## Ti₂FeNi [#225]
DFT-PBE results
magnetization M: 0.00 Bohr magnetons per atom